DFT results

Task: estimate the vdW-DF2 result for In-site Sn in Pt8In2P (platinum indium phosphide) in Cmmm, No. 65 (1 of 6 replaced) (remark: doubtful: it includes the strain energy of another functional's geometry).
Answer: substitution energy 0.23 eV

Q: What does HSEsol give for a neutral Al antisite on the Co site in CoAl4 intermetallic in I4/mmm, No. 139 (simulation box of 25 atoms)?
A: The density of states within about 0.4 eV of the Fermi level is 0.289 states/eV per atom.

Q: What does r2SCAN meta-GGA give for SrZn3Ga9 intermetallic in C2/m, No. 12 (remark: doubtful: it includes the strain energy of another functional's geometry)?
A: The formation energy is -0.07 eV/atom.

Task: estimate the GGA-PBEsol result for a neutral O vacancy in AgMnO2 (silver manganese oxide) in C2/m, No. 12 (36-site supercell, all Δμ = 0 relative to the elemental phases) (remark: not the ground state).
Answer: formation energy 2.94 eV

Task: estimate the GGA-PBEsol result for Au7Cd3 intermetallic in C2/m, No. 12.
Answer: formation energy -0.14 eV/atom

Task: estimate the GGA-PBEsol result for Sb-site Pb in La3Co3Sb (lanthanum cobalt antimonide) in P6_3/m, No. 176 (1 of 4 replaced).
Answer: substitution energy 1.14 eV

Task: estimate the HSE06 hybrid DFT result for the (110) surface of Y2PdGe in Amm2 (11.5 Å film).
Answer: work function 3.74 eV

Q: What does r2SCAN meta-GGA give for a (110) slab of CoCr2Se4 (cobalt chromium selenide) in C2/m, No. 12 (3.4-Å-thick slab)?
A: The computed band gap is 0.00 eV.

Q: What does WC give for the (101) surface of BaCaPb in P4/nmm (8.9 Å film)?
A: The electron affinity is 3.50 eV.

Task: estimate the r2SCAN+rVV10 result for a 2D sheet of TlCdF2Br in P4mm, No. 99 (1 ML).
Answer: cleavage energy 1.13 J/m2

In the lab, MnPt3 (Pm-3m) shows an ordered moment of 3.6 μB (for Mn).
Task: estimate the DFT-LDA result for L12 MnPt3 in Pm-3m, No. 221.
Answer: density of states within about 0.2 eV of the Fermi level 0.862 states/eV per atom, mean Fermi velocity 3.882 10⁵ m/s, spin polarisation near the Fermi level 31.75 % and largest spin moment on one atom 3.579 μB

Task: estimate the r2SCAN meta-GGA result for a (11-20)-oriented slab of MgZnIn intermetallic (around 9 Å in thickness).
Answer: work function 4.16 eV